Within DFT-r2SCAN, He in an interstitial position in LuNi<sub>2</sub>Al<sub>3</sub> (space group P6/mmm, #191) is found to have a change in total cell magnetisation on addition of one helium atom of 0.00 μ_B.
Li<sub>3</sub>Ta<sub>8</sub>Ru<sub>3</sub>Ir<sub>5</sub>Sn<sub>3</sub>Ge<sub>5</sub> (space group R3m, #160) was studied in DFT-r2SCAN, where its volume equals 16.8 A^3/atom.